Crystal; Space group; System; Method; Remark; Result
Ta2NbWS8; Pmm2; -; r²SCAN+D3(BJ); -; "lattice constant a 3.288 Å; lattice constant b 12.24 Å; lattice constant c 5.705 Å"
Ga2Al3As3Sb2; Imm2; (010) surface plane, 8.3 Å film; DFT (LDA); -; calculated smallest direct gap 0.913 eV
Ti4SiBi2; I4/mcm; (101) surface plane, 8.9 Å film; HSEsol; doubtful: it includes the strain energy of another functional's geometry; surface energy 1.59 J/m²
BiSb2GaSe6; -; Ga-site Cd in a sheet, 1 in 4; DFT-PBEsol; -; substitution energy 0.13 eV
Sc2NiAl; -; (110) thin film, about 9 Å thick, with Mg for the outermost Al; DFT (LDA); -; density of states within about 0.2 eV of the Fermi level 0.932 states/eV per atom
ScRhAu2; I-4m2; -; DFT-PBEsol; -; formation energy -0.65 eV per atom
Hf6AgSb2; -; (10-10) thin film, about 13 Å thick (on the ordered crystal's own axes); DFT-HSE06; -; density of states within about 0.2 eV of the Fermi level 0.606 states/eV per atom
TaNbAgS4; -; neutral Nb vacancy in a sheet, 28-atom cell; HSE12s+SOC; doubtful; work function 6.54 eV
ZrTa2C; Cmmm; (100) surface plane, 9.6 Å film; DFT-r2SCAN; -; "mean distance to the nearest neighbour 2.197 Å; distance between the film's outermost nuclei 7.533 Å; shortest distance between two atoms 2.124 Å"
Zr3Ir2PdAl3; -; (10-10) thin film, about 12 Å thick (on the ordered crystal's own axes), with Ti for the outermost Zr; DFT-r2SCAN; -; work function 4.28 eV
TlHF2; I4/mcm; (100) surface plane, 5.9 Å film; DFT (LDA); -; ionization energy 7.54 eV
BaPd2SnSb; P2_1/m; (010) surface plane, 4.7 Å film; WC; doubtful: it includes the strain energy of another functional's geometry; surface energy 0.86 J/m²
TiRu3Al2; Cmmm; (010) surface plane, 12.7 Å film; r²SCAN+rVV10; -; surface energy 2.63 J/m²
YNiGe; Pnma; neutral Ge vacancy, 24-atom cell, from the pure elements; DFT (LDA); doubtful: it includes the strain energy of another functional's geometry; formation energy 3.15 eV
KCa2O6I; R3; K-site Sr, 1 in 4; DFT-r2SCAN; doubtful; "net spin moment of the cell 0.478 μB; largest spin moment on one atom 0.023 μB"
YCu2As2; P-3m1; -; r²SCAN+SOC; -; calculated band gap 0.00 eV
MgB4; Pnma; Ag substituting for Mg, 1 in 8; DFT (LDA); doubtful: it includes the strain energy of another functional's geometry; substitution energy 2.12 eV
Sr3CaZn2; P4/mmm; -; r²SCAN+SOC; -; density of states within about 0.4 eV of the Fermi level 0.824 states/eV per atom
TiMo5PtAl; Pmm2; neutral Mo-on-Pt antisite, 32-atom cell, from the pure elements; r²SCAN+SOC; doubtful: it includes the strain energy of another functional's geometry; formation energy 1.13 eV
Zr8Au; I4/mmm; (001) surface plane, 6.3 Å film; DFT-r2SCAN; doubtful; density of states within about 0.2 eV of the Fermi level 1.269 states/eV per atom
TiNb3; P4/mmm; Nb-site Sc (next to 4 Nb and 4 Ti), 4.17% Sc; DFT-PBEsol; -; density of states within about 0.4 eV of the Fermi level 1.497 states/eV per atom
Sc5PtIn4; P4/mmm; (101) surface plane, 9.6 Å film; DFT-PBEsol; -; surface energy 1.42 J/m²
Au2Cu8Si; C2/m; (100) surface plane, 12.7 Å film; DFT-PBEsol; -; density of states within about 0.2 eV of the Fermi level 0.279 states/eV per atom
Ti2CrTa3C6; P-1; C-site N (next to 2 Cr, 3 Ta and 1 Ti), 1 in 12; HISS; -; "net spin moment of the cell 4.882 μB; largest spin moment on one atom 2.491 μB"
2H-BaNiO3; P6_3/mmc; O-site Br, 2.78% Br; DFT-r2SCAN; -; "net spin moment of the cell 1 μB; largest spin moment on one atom 0.427 μB"
AlB3N3As; Pm; neutral N vacancy (site 1 of 3), 32-atom cell; DFT-PBEsol; -; density of states within about 0.4 eV of the Fermi level 0.133 states/eV per atom
Ta3Si2; P4/mbm; Ni substituting for Si, 1 in 12; DFT-r2SCAN; -; density of states within about 0.4 eV of the Fermi level 0.404 states/eV per atom
Na3POS3; Cmc2_1; S-site Se (5-fold site), 8.33% Se; DFT-HSE06; -; "calculated widest gap near the Fermi level 3.873 eV; calculated gap between filled and empty levels 3.873 eV"
InAlO3; R3c; Al-site Ge, 1 in 8; DFT-r2SCAN; -; "lattice constant a 5.171 Å; lattice constant c 13.33 Å; mean distance from the doped site to its 6 nearest neighbours 1.922 Å; change in volume per atom 1.114 %"
Nb8Fe; Fmmm; -; MEAM (force field); without LO-TO splitting; highest zone-center phonon 184 cm⁻¹
Al2CO; I-42d; (110) surface, 6.2 Å film; DFT-r2SCAN; -; calculated smallest direct gap 2.260 eV
FrPbSb; C2/m; (110) surface plane, 8.6 Å film; optB86b-vdW; -; electron affinity 3.22 eV